First-principles data

GaAs (space group F-43m), As on Ga's site at the Ga core of the 90° Shockley partial, Burgers vector 1/6⟨112⟩, line along ⟨110⟩, glide plane (111), core structure: glide set, with the double-period reconstruction, one defect per 16.0 Å of line | r²SCAN | shortest interatomic distance to As at the core in charge state +2 2.46 Å | Löwdin atomic charge of As at the dislocation core (defect charge state +2) 0.18 e | distance of the lowest-energy site from the dislocation core centre, charge state +2 3.0 Å | excess Voronoi volume of its most stable site in the clean dislocation core, for charge state +2 2.7 %